Calculated properties

According to PBEsol, the (11-20) surface of SrCu2Ga (space group R-3m) (4.2 Å film) has an average DOS within approximately ±0.2 eV of the Fermi level of 0.834 states/eV per atom.
According to SevenNet-0 (machine-learned potential), a neutral vacant Bi site in orthorhombic ordered Sr2Au2As0.5P0.5Bi (space group Imm2, No. 44) (24-atom host supercell, chemical potentials taken from the elemental phases) has a defect formation energy of 0.8 eV.
According to vdW-DF-C09, Na-site Li in cubic Na2PtH6 (space group Fm-3m, No. 225) (1/8 substitution) has a calculated largest energy gap near the Fermi level of 3.436 eV and a calculated energy gap between occupied and unoccupied states of 3.436 eV.
According to HSE06@PBE, the (010) surface plane of monoclinic GeSi2N4 (space group P21/m, No. 11) (5.9 Å slab) has a calculated E_gap of 2.9 eV.
At the PBE level, a sheet of SnBiSbTe4 (space group R3m) (1 layer) (remark: doubtful) shows an IP of 4.9 eV.
According to PET-OMat-S (machine-learned potential), CoNiCu (space group P3m1) (remark: without LO-TO splitting) has a top zone-centre optical mode of 267 cm⁻¹.
At the AM05 level, a (10-11)-oriented slab of Ni3S2 (roughly 12 angstroms thick) shows an average DOS within approximately ±0.2 eV of the Fermi level of 0.503 states/eV per atom.
At the PET-OMat-S (machine-learned potential) level, the (11-20) surface of WMo2CrN4 (space group P-3m1) (4.2 Å film) shows a surface energy per unit area of 2.1 J m-2.
At the MACE-MPA-0 (machine-learned potential) level, ZrGeO4 (space group Cmmm) shows an incompressibility of 196 GPa. When ZrGeO4 (I41/a) is measured, the bulk modulus is 238 GPa.
According to PBE+D3(BJ), trigonal TiSnS2Te2 (space group P3m1, No. 156) has an average DOS within approximately ±0.4 eV of the Fermi level of 0.531 states/eV per atom.
At the LDA level, a neutral O interstitial in TaWSSe3 (space group P3m1) (24-atom cell, from the pure elements) (remark: doubtful: it includes the strain energy of another functional's geometry) shows a defect formation energy of -1.8 eV.
According to PBE, Sn-site Sb in rhombohedral ordered Sn0.5Ge0.5 (space group R-3m, No. 166) (1/14 substitution) has an a-axis length of 4.416 Å, a length of lattice vector c of 21.69 Å, a ⟨dNN⟩ (dopant site, 4-fold coordination) of 2.813 Å and a lattice volume change on a per-atom basis of 0.518 %.
At the HSE06@PBE level, GeSiO4 (space group I41md) shows a calculated lowest direct band-gap energy E_dir of 4.857 eV.
At the PBEsol level, the (110) surface plane of rutile WO2 (3.5 Å slab) shows a surface energy per unit area of 1.6 J m-2.
According to BLYP, the (010) surface plane of monoclinic AuCu4Al5 (space group Cm, No. 8) (4.1 Å slab) (remark: doubtful: it includes the strain energy of another functional's geometry) has a surface energy per unit area of 0.8 J m-2.
At the PBE level, O-site N (site 1 of 3) in monoclinic Ta2O5 (space group C2/m, No. 12) (doped with 5% nitrogen) shows a net spin magnetisation per cell of 1 μ_B and a max. atomic spin moment ms of 0.503 μ_B.
At the PBE level, Ga-site Pb (site 3 of 4) in rhombohedral Ga6P5As (space group R3, No. 146) (1/12 substitution) shows a substitutional energy of 2.0 eV.
At the PBEsol+D3 level, monoclinic Cs5AgSe2S (space group Cm, No. 8) (remark: doubtful: it includes the strain energy of another functional's geometry) shows a Cs5AgSe3–Cs5AgS3 mixing energy (P31m endmembers as reference) of -1.195 meV atom⁻¹.
According to PBEsol, a neutral vacant Al site in orthorhombic LaAlO3 (space group Imma, No. 74) (40 atoms per supercell) has a max. atomic spin moment ms of 0.225 μ_B.
According to r2SCAN, Mo substituting for Cr (6-fold site) in Cr2F5 (space group C2/c) (1 in 8) has a net spin magnetisation per cell of 26 μ_B and a max. atomic spin moment ms of 3.713 μ_B.
At the MACE-MPA-0 (machine-learned potential) level, neutral Zn on the Sn site (site 2 of 2) in rhombohedral ordered Mg0.5Zn0.5SnO3 (space group R3, No. 146) (40-atom host supercell, chemical potentials taken from the elemental phases) shows a defect formation energy of 3.2 eV.
According to PET-MAD-S 1.6 (machine-learned potential), orthorhombic ordered Hf0.5Ti0.5Si2 (space group Amm2, No. 38) has a volume per atom of 15 Å3/atom.
At the PBE level, N substituting for O in IrO2 (space group P42/mnm) (1 in 16) shows a substitutional energy of 1.7 eV.
At the PBE+D3(BJ) level, a 2D form of hexagonal ordered InSe0.5S0.5 (space group P63mc, No. 186) (2-layer-thick film) (remark: doubtful) shows a conduction band minimum below the vacuum level of 4.5 eV.
At the LDA level, the (10-10) surface plane of NiAs-type IrSn (space group P63/mmc, No. 194) (13.8 Å slab) (remark: doubtful: it includes the strain energy of another functional's geometry) shows a surface energy per unit area of 1.4 J m-2.
According to EAM (force field), monoclinic PtNi4 (space group C2/m, No. 12) has a volume per atom of 12 Å3/atom.
At the HSE06 level, the (110) surface plane of zincblende BP (16.0 Å slab) shows a conduction band minimum below the vacuum level of 4.8 eV.
At the TPSS level, orthorhombic IrPtSi2 (space group Pmn21, No. 31) shows an average DOS within approximately ±0.4 eV of the Fermi level of 0.156 states/eV per atom.
According to HSE06@PBE, orthorhombic CaSeO3 (space group Pnma, No. 62) has a calculated E_gap of 5.6 eV.
According to r2SCAN, trigonal GeSiCSn (space group P3m1, No. 156) has an average DOS within approximately ±0.2 eV of the Fermi level of 0.041 states/eV per atom.
At the PBEsol level, the (11-20) surface plane of rhombohedral MgGeN2 (space group R3m, No. 160) (9.6 Å slab) shows a conduction band minimum below the vacuum level of 4.1 eV.
According to r2SCAN, LaNi2Si2 (space group I4/mmm) has an average DOS within approximately ±0.2 eV of the Fermi level of 0.690 states/eV per atom.